Computed values

At the r2SCAN-L level, F6 Hf1 Mn1 (Fm-3m) shows a theoretical maximum gap around the Fermi energy of 3.150 eV and a theoretical HOMO-LUMO gap of 3.150 eV.
According to r2SCAN+rVV10, the (110) surface plane of Cu1 Ni1 V2 (P4/mmm) (film thickness 3.5 Å) has an electronic DOS in a window of about ±0.2 eV centered on the Fermi energy of 1.577 states/eV per atom.
According to HSE06 hybrid DFT, the (001) surface plane of Ir2 Si1 Zr1 (Cmcm) (film thickness 3.4 Å) has an electronic DOS in a window of about ±0.2 eV centered on the Fermi energy of 0.940 states/eV per atom.
According to r2SCAN meta-GGA, In8 Sn1 (I4/mmm) has an a-axis length of 9.693 angstrom, a c-axis length of 5.079 angstrom, a D<sub>calc</sub> of 7.219 g/cm^3, an average distance from each atom to its closest neighbor of 3.225 angstrom and a shortest interatomic distance of 3.217 angstrom.
According to HISS, a sheet of Pb3CdSSe3 (remark: doubtful) has a VBM depth below vacuum of 5.1 eV.
At the r2SCAN meta-GGA level, a neutral Pd-on-Sc antisite defect in In4 Pd2 Sc3 (P-6) (simulation box of 27 atoms) shows a maximum atomic displacement in the host lattice of 0.209 angstrom.
According to r2SCAN meta-GGA, the (10-10) surface plane of Al1 Mg1 Zr1 (P-62m) (film thickness 6.8 Å) has an electronic DOS in a window of about ±0.2 eV centered on the Fermi energy of 1.009 states/eV per atom.
According to TM, Sn incorporated on the Ga sublattice in Ga1 Pt6 Y1 (P4/mmm) (1 in every 4 substituted) (remark: doubtful: it includes the strain energy of another functional's geometry) has a substitution energy of 0.0 eV.
According to BLYP, NbMo2 (I4/mmm) (remark: doubtful: it includes the strain energy of another functional's geometry) has a ΔH<sub>f</sub> of -0.1 eV/atom.
At the GGA-PBEsol level, a (10-10)-oriented slab of Ba2 S3 Y1 (film thickness ~14 Å, plane indexed on the ordered lattice, Sr replacing the outermost Ba atoms) shows an electronic DOS in a window of about ±0.2 eV centered on the Fermi energy of 0.330 states/eV per atom.
At the MACE-MPA-0 (machine-learned potential) level, Al2 Co2 Nb1 Pt2 Ti1 (C222) shows a G<sub>Hill</sub> of 67.91 GPa, an E<sub>VRH</sub> of 182.6 GPa, a Γ-point frequency of the computational cell's topmost phonon branch of 335.4 cm⁻¹, a mixing energy relative to TiCoPtAl and NbCoPtAl in the I-4m2 structure of 4.379 meV/atom, a Poisson's ratio (Hill) of 0.344 and an aggregate compressional wave velocity V<sub>P</sub> of 5.270 km/s.
According to HSE06 hybrid DFT, P incorporated on the Se sublattice in Au1 Ga1 Se2 (P4<sub>2</sub>/m) (1 in every 16 substituted) has an a-axis length of 6.562 angstrom, a c-axis length of 6.435 angstrom, a ⟨d<sub>NN</sub>⟩ (dopant site, 3-fold coordination) of 2.317 angstrom and a volumetric strain based on volume per atom of 1.404 %.